Computed values

Q: What does HSE06 on a learned potential's paths give for Cu vacancy diffusion in Cu₃TaTeSe₃ [No. 160] (ion charge: 1, path: the easiest)?
A: The migration barrier is 1.04 eV.

Task: estimate the DFT (r2SCAN) result for the (110) La₂CuO₄ surface [No. 64] (outermost layer a half layer of Cu, subsurface La).
Answer: surface energy 1.0 J/m²

Task: estimate the DFT (r2SCAN) result for a neutral Au vacancy in Ca4MgAu [F-43m] (Au-rich).
Answer: formation energy 2.1 eV

Q: What does DFT (r2SCAN) give for the (103) GdFe₂Si₂ surface [No. 139] (outermost layer Fe, subsurface Si)?
A: The surface energy is 1.6 J/m².

Q: What does r²SCAN with HSE06 band edges give for the C(N) defect in Mg₂ZnN₂ [No. 139]?
A: The emission width at 300 K (hole capture at charge -1) is 0.34 eV.

Q: What does DFT (r2SCAN) give for the (001) surface of BaCo2Ge2 [I4/mmm] (ending in half a plane of Ba over Ge)?
A: The moment within spheres of topmost atoms (Co) is 1.34 μB.

Q: What does r²SCAN with HSE06 band edges give for the Mn(Al) defect in Rh2O3(II)-type Al₂O₃ (at the chemical potential limit most favorable to the defect) (remark: further charges may be stable)?
A: The formation energy with Fermi level at valence band top (charge +2) is -1.66 eV, the formation energy with Fermi level at valence band top (charge +1) is -2.21 eV, the formation energy with Fermi level at valence band top (charge -1) is 4.91 eV and the formation energy with Fermi level at valence band top (charge -2) is 13.37 eV.

Q: What does hybrid DFT (HSE06) give for F on O's site in Ni2Sc2O7 [Fd-3m] (site 48f at 0.34 0.12 0.12) (remark: further charges may be stable)?
A: The transition level above valence band (+1/0) is 1.24 eV and the transition level below conduction band (+1/0) is 0.77 eV.

Q: What does DD-RSH-CAM give for Cd on Mg's site in MgCd3O4 [Pmmm] (remark: further charges may be stable)?
A: The transition level above valence band (+2/0) is 0.02 eV and the transition level below conduction band (+2/0) is 2.06 eV.

Q: What does DFT (r2SCAN) give for the (001) marcasite LiO₂ surface [No. 58] (outermost layer LiO₂, subsurface LiO₂)?
A: The surface energy is 0.4 J/m².

Task: estimate the hybrid DFT (HSE06) result for the Laᵢ defect in α-LaB₃O₆.
Answer: transition level above valence band (+3/+2) 4.35 eV, transition level below conduction band (+3/+2) 3.05 eV, transition level above valence band (0/-1) 6.07 eV and transition level below conduction band (0/-1) 1.32 eV

Q: What does r²SCAN+rVV10 give for PtP₂S₆ [No. 5]?
A: The exfoliation energy is 17.3 meV/Å², the exfoliation energy is 56 meV/atom and the layer ionisation energy is 6.43 eV.

Task: estimate the DFT (r2SCAN) result for the (0001) Zr₆FeGa₂ surface [No. 189] (outermost layer a half layer of Zr₃Fe, subsurface Zr₃Ga₂).
Answer: outer atoms move out from slab middle (Zr) -0.22 Å and outer atoms move out from slab middle (Fe) -0.10 Å

Q: What does DFT (r2SCAN) give for Zn₂SiO₄-III?
A: The energy above hull is 14 meV/atom, the cohesive energy is 4.96 eV/atom and the density is 4.27 g/cm³.
Experiment gives Zn2SiO4 (willemite, R-3) a density of 4 g/cm³ (specific gravity of mineral).

Task: estimate the r²SCAN with HSE06 band edges result for the V(Te) defect in BaMgTe₂O₇ [No. 40] (site 4b, x/a = 0.25, y/b = 0.43, z/c = 0.26) (remark: further charges may be stable).
Answer: zero phonon line (electron capture at charge +1) 2.15 eV, relaxation energy (electron capture at charge +1) 0.93 eV, mean phonon energy (electron capture at charge +1) 75 meV, classical barrier to nonradiative capture (electron capture at charge +1) 0.40 eV, emission peak if radiative (electron capture at charge +1) 1.22 eV and emission width at 300 K (electron capture at charge +1) 0.66 eV

Task: estimate the r²SCAN with HSE06 band edges result for the Hᵢ defect in ZrNiSn half-Heusler (at the chemical potential limit most favorable to the defect).
Answer: formation energy with Fermi level in mid gap 0.90 eV

Task: estimate the DFT (r2SCAN) result for diffusion of Hf-site Si via Hf vacancies in monoclinic HfO₂ (4- charge state) (remark: this method missed its lab check).
Answer: migration barrier (along [1 -1 -1]) 4.83 eV

Q: What does hybrid DFT (HSE06) give for the (010) wurtz-stannite Cu₂MnSiSe₄ surface (outermost layer 2 Se, subsurface 2 Cu, from the bulk band edges)?
A: The electron affinity is 3.5 eV.

Q: What does r²SCAN+rVV10 give for the (110) ordered Sn₀.₂₅Ge₀.₇₅Te surface [No. 31] (outermost layer a half layer of Te, subsurface Ge)?
A: The outer atoms move out from slab middle (Te) is -0.01 Å.

Q: What does DFT (r2SCAN) give for the (110) SmOs₄B₄ surface [No. 86] (outermost layer Sm, subsurface B)?
A: The work function is 2.5 eV.

Q: What does r²SCAN with HSE06 band edges give for the F(O) defect in ScIn(BO₃)₂ [No. 148] (at the chemical potential limit most favorable to the defect) (remark: further charges may be stable)?
A: The formation energy with Fermi level in mid gap is 0.70 eV.

Q: What does DD-RSH-CAM give for the Gaᵢ defect in ordered In₀.₂₅Ga₁.₇₅O₃ [No. 2]?
A: The transition level above valence band (+3/+1) is 4.94 eV and the transition level below conduction band (+3/+1) is 0.47 eV.

Task: estimate the DFT (r2SCAN) result for the neutral V(Ga) defect in ordered GaSb₀.₁₂₅As₀.₈₇₅ [No. 216] (Wyckoff 16e, x = 0.13, y = 0.13, z = 0.13, gallium-rich growth conditions).
Answer: unrelaxed formation energy 3.54 eV

Q: What does DD-RSH-CAM give for the Al(Mg) defect in ordered Mg₀.₇₅Zn₀.₂₅O [No. 215] (remark: further charges may be stable)?
A: The transition level above valence band (+1/0) is 6.37 eV and the transition level below conduction band (+1/0) is 0.12 eV.